Simulation summary

## Mg3Al (space group Pm-3m)
DFT-r2SCAN results
free-carrier plasma energy without interband screening: 7.87 eV
lowest plasmon energy ħω_pl: 12.14 eV
−Re(ε)/Im(ε) at a wavelength of 633 nm: 1.5
solar absorptance αs (opaque): 14 %
luminous transmittance T_lum for a 10 nm thin film: 17 %
interband ε2 averaged over 800–2500 nm: 53

## Sc5Mg4Cu (space group P4/mmm)
DFT-r2SCAN results
free-carrier plasma energy without interband screening: 3.42 eV
minimum unscreened ħω_p over polarizations: 3.32 eV
lowest plasmon energy ħω_pl: 12.06 eV
−Re(ε)/Im(ε) at a wavelength of 633 nm: 0.27
solar absorptance αs (opaque): 41 %
luminous transmittance T_lum for a 10 nm thin film: 33 %

## WMoB (space group Fmmm)
DFT-r2SCAN results
free-carrier plasma energy without interband screening: 5.88 eV
minimum unscreened ħω_p over polarizations: 5.54 eV
solar absorptance αs (opaque): 40 %
luminous transmittance T_lum for a 10 nm thin film: 18 %
spectral width of the hyperbolic regime: 0.00 eV
interband ε2 averaged over 800–2500 nm: 30

## V3Ga (space group Cmcm)
DFT-r2SCAN results
free-carrier plasma energy without interband screening: 2.07 eV
minimum unscreened ħω_p over polarizations: 1.99 eV
lowest plasmon energy ħω_pl: 19.22 eV
solar absorptance αs (opaque): 41 %
luminous transmittance T_lum for a 10 nm thin film: 18 %
spectral width of the hyperbolic regime: 0.00 eV